Simulation summary

compound; case; method; remark; ionization energy from the bulk VBM at the surface with the higher vacuum level [eV]; ionization energy from the bulk VBM at the surface with the lower vacuum level [eV]
unsupported 5-cation-layer Hf₀.₅Zr₀.₅O₂ (1̄11) slab cleaved from the monoclinic P21/c phase; Hf and Zr in alternate planes, with 1 × (O replaced by 2 F) on each face per 44 Å² cell; r2SCAN+rVV10; "the same calculation in HSE06 missed its lab check; the k-mesh can miss a band edge"; 7.41; 7.33